DFT results

At the DFT-PBEsol level, a (010) slab of In2GaAlS6 (C2/c) (7.8 Å film) shows a computed band gap of 0.99 eV.
According to r2SCAN+SOC, a (100) slab of Tl2ZnSiTe4 (I-42m) (4.2 Å film) (remark: doubtful: it includes the strain energy of another functional's geometry) has a surface energy of 0.22 J m-2.
According to BLYP, a neutral vacant Te site (Va_Te) (site 5 of 5) in a sheet of Sb4STe5 (20-atom cell, from the pure elements) (remark: doubtful: it includes the strain energy of another functional's geometry) has a ΔE_f of 0.83 eV.
At the DFT (LDA) level, InGa3Se3S (Pm) shows a reciprocal of the direction-averaged inverse hole effective mass of 0.219 m_0.
According to DFT-PBEsol, Ca2YO3 (C2/m) has an electronic density of states near the Fermi level (within about 0.4 eV) of 0.183 states/eV per atom.
According to DFT-PBEsol, the (001) surface of Pt4AuSn (P21/m) (6.9 Å film) has an electronic density of states near the Fermi level (within about 0.2 eV) of 0.944 states/eV per atom.
At the DFT-r2SCAN level, Re replacing In (Re_In) in cubic indium nitride (1 in 16) (remark: doubtful) shows a substitution energy of 2.10 eV.
At the DFT-HSE06 level, a (010) slab of NaAlSe2 (C2/c) (4.4 Å film) shows a computed band gap of 3.96 eV.
According to DFT-PBEsol, Cs2AgAuCl5F (Fmm2) has a reciprocal of the direction-averaged inverse hole effective mass of 0.402 m_0, a max. Γ phonon freq. (computed cell) of 434.2 1/cm and a ΔH_mix relative to Cs2AgAuF6 (I4/mmm) and Cs2AgAuCl6 (I4/mmm) of 9.919 meV per atom.
At the DFT-r2SCAN level, a neutral vacant Ti site (Va_Ti) (site 3 of 4) in Ti6NbBi (Amm2) (32-atom cell) (remark: doubtful: the result may have an error that comes from the set-up or the analysis) shows an average outward relaxation of the first-neighbor shell around the defect of -0.062 Å.
According to DFT-PBEsol, Zn replacing Co (Zn_Co) in double perovskite Sr2CoNbO6 (Fm-3m) (1 in 4) has a net spin magnetisation per cell of 1 μB and a largest on-site spin moment of 0.231 μB.
At the r2SCAN+rVV10 level, Mn replacing Co (Mn_Co) (next to 4 Co and 8 Ni) in WCo3Ni4 (I4/mmm) (1 in 12) shows an electronic density of states near the Fermi level (within about 0.4 eV) of 0.784 states/eV per atom, a near-E_F spin polarization of -38.27 %, a net spin magnetisation per cell of 28.25 μB and a largest on-site spin moment of 3.750 μB.